Computed values

1. CuAu-ordered InGaP2 (space group P-4m2): PET-OMAD-S+D3(BJ) (machine-learned potential) B_0 77 GPa